Q: What does r²SCAN+U give for LiNi2FeO4 in I4/mmm?
A: The calculated energy band gap is 2.54 eV.

Q: What does hybrid DFT (HSE06) give for TlNbS3 in P63mc?
A: The calculated energy band gap is 0.56 eV.

Q: What does DFT (r2SCAN) give for Ca2FeGaO5 in Ima2?
A: The calculated energy band gap is 1.27 eV.

In experiments on ZnO (P63mc), the band gap is 3.37 eV (300 K).
Task: estimate the DFT (PBE) result for wurtzite ZnO.
Answer: calculated energy band gap 0.75 eV